Computed values

HSE06 gives the (110) surface of GaGe2Sb [I-42d] (10.4 Å film) (remark: doubtful: it includes the strain energy of another functional's geometry) a surface energy γ of 0.8 J/m^2. PET-OMat-S (machine-learned potential) gives the (100) face of Pb4SnTe5 [#139] (4.5 Å thick film) a surface energy γ of 0.1 J/m^2. N12 predicts that the (11-20) face of MgLaNi2P2 [#164] (7.9 Å thick film) (remark: doubtful: it includes the strain energy of another functional's geometry) has a surface energy γ of 1.2 J/m^2. r²SCAN+rVV10 predicts that the (110) face of Sc3CoIn2 [#123] (4.5 Å thick film) has a surface energy γ of 1.4 J/m^2. r²SCAN predicts that the (010) face of ScBi3O6 [#14] (6.2 Å thick film) has a surface energy γ of 0.5 J/m^2. MS-B86bl gives the (100) face of CaPdNiP2 [#119] (4.0 Å thick film) (remark: doubtful: it includes the strain energy of another functional's geometry) a surface energy γ of 0.9 J/m^2. GGA-PBEsol gives the (110) surface of V2MoAu [P4/mmm] (8.8 Å film) a surface energy γ of 2.2 J/m^2. SG4 predicts that the (100) face of Nb2S [#12] (20.4 Å thick film) (remark: doubtful: it includes the strain energy of another functional's geometry) has a surface energy γ of 1.2 J/m^2. r²SCAN gives the (11-20) face of SrIrCoO6 [#149] (10.1 Å thick film) (remark: doubtful) a surface energy γ of 0.8 J/m^2. r²SCAN+D3(BJ)-ATM predicts that the (110) face of Hf3Pd5 [#123] (9.6 Å thick film) (remark: doubtful: it includes the strain energy of another functional's geometry) has a surface energy γ of 1.9 J/m^2. HSE06 gives the (11-20) surface of BaLaAl2Ge2 [P-3m1] (6.4 Å film) (remark: doubtful: it includes the strain energy of another functional's geometry) a surface energy γ of 0.9 J/m^2. GGA-PBEsol predicts that the (001) surface of NbPt6Ni2 [C2/m] (11.5 Å film) has a surface energy γ of 2.3 J/m^2. r²SCAN+SOC gives the (110) face of HfAgCuIn [#216] (9.2 Å thick film) (remark: doubtful: it includes the strain energy of another functional's geometry) a surface energy γ of 1.4 J/m^2. HSE06 predicts that the (010) face of Zn3SeTe2 [#9] (6.3 Å thick film) has a surface energy γ of 0.3 J/m^2. r²SCAN predicts that the (101) face of Hf4CuGa [#124] (6.1 Å thick film) has a surface energy γ of 2.0 J/m^2. TM gives the (11-20) face of InGaTe [#156] (8.3 Å thick film) (remark: doubtful: it includes the strain energy of another functional's geometry) a surface energy γ of 0.4 J/m^2. r²SCAN predicts that the (100) surface of Cs2UO4 [I4/mmm] (4.4 Å film) has a surface energy γ of 0.5 J/m^2. HSE06 gives the (10-10) surface of Ta2IrAl3 [P63/mmc] (8.9 Å film) (remark: doubtful: it includes the strain energy of another functional's geometry) a surface energy γ of 2.0 J/m^2. HSE06 gives the (001) face of LaSbO4 [#15] (8.2 Å thick film) a surface energy γ of 1.1 J/m^2. When Ag (Fm-3m) is measured, the mean surface energy is 1.1 J/m² (solid-vapour, at the melting point). r²SCAN+D3(BJ) gives the (11-20) surface of 4H-Ag [P63/mmc] (4.3 Å film) a surface energy γ of 1.4 J/m^2. r²SCAN+rVV10+SOC gives the (010) face of Zr2ZnAl [#38] (10.1 Å thick film) (remark: doubtful: it includes the strain energy of another functional's geometry) a surface energy γ of 2.0 J/m^2. PET-OMAD-S (machine-learned potential) gives the (11-20) face of BaHfAu2Ga2 [#187] (6.7 Å thick film) a surface energy γ of 1.1 J/m^2. r²SCAN+D3(BJ)-ATM predicts that the (100) face of CuTa2O6 [#44] (8.5 Å thick film) (remark: doubtful: it includes the strain energy of another functional's geometry) has a surface energy γ of 1.3 J/m^2. LDA gives the (0001) face of PdAu8Zn6 [#148] (10.6 Å thick film) (remark: doubtful: it includes the strain energy of another functional's geometry) a surface energy γ of 1.3 J/m^2.